Computed values

| Compound | System | Functional | Remark | Distance from the H atom to its nearest neighbour, Dy (charge 0) [Å] | Displacement of the H atom from the lattice site (charge 0) [Å] | Distance from the H atom to its nearest neighbour, Dy (charge -1) [Å] | Displacement of the H atom from the lattice site (charge -1) [Å] |
|---|---|---|---|---|---|---|---|
| C-type Dy$_2$O$_3$ | substitutional hydrogen impurity at the oxygen site | DFT (r2SCAN) | this charge state isn't settled | 2.28 | 0.17 | 2.28 | 2.30 |